Computed values

- the reaction Rh(C2H4)2(acac)* → Rh(C2H4)(acac)* + C2H4* on Rh(111) precovered with 10.2 O per nm², 1.57 nm² cell, acac: acetylacetonate: harmonic transition-state theory on rev-vdW-DF2 (remark: this method missed its lab check on clean surfaces' barriers; any barrier to entering the layer is left out; may be too fast, as any rise to the separated fragments isn't counted) common logarithm of the reaction probability per surface collision from the gas phase at 300 °C, layer blocking not included -0.1
- dissociation of adsorbed Ni(CH₂CHCH₂)₂ into adsorbed Ni(CH₂CHCH₂)(CH₂CCH₂) and H on the Cl-covered, Si-terminated NiSi₂(111) surface (7.8 Cl nm⁻²), A = 1.15 nm²: harmonic transition-state theory on rev-vdW-DF2 (remark: this method missed its lab check on clean surfaces' barriers; the surface itself rearranges; the layer rearranges into a higher form than its reference, and a lower one may exist; may be too fast, as any rise to the separated fragments isn't counted) common logarithm of the reaction probability per surface collision from the gas phase at 300 °C, layer blocking not included -20.9
- the reaction Si3H8* → SiH3SiHSiH3* + H* on Si-terminated C54-TiSi2(111) precovered with 4.4 CH3CH(CH3)O per nm², 1.36 nm² cell: harmonic transition-state theory on RPBE//rev-vdW-DF2 (remark: the layer has a lower arrangement that the search missed; the surface itself rearranges; counts from the reactant's rearranged layer; the top may be too high, as its layer is in a higher form than the reactant's; the search may have missed a lower arrangement of the layer) common logarithm of the reaction probability per surface collision from the gas phase at 300 °C, layer blocking not included -36.4
- the reaction Ir(EtCp)(chd)* → Ir(chd)* + (EtCp)* on Ir(111) precovered with 3.7 NH per nm², 1.61 nm² cell, chd: 1,3-cyclohexadiene: harmonic transition-state theory on RPBE//rev-vdW-DF2 (remark: the layer has a lower arrangement that the search missed; the search may have missed a lower arrangement of the layer; any barrier to entering the layer is left out; DFT didn't follow the whole path; the saddle is mainly another motion than the bond's breaking; may be too fast, as any rise to the separated fragments isn't counted) common logarithm of the reaction probability per surface collision from the gas phase at 300 °C, layer blocking not included -29.8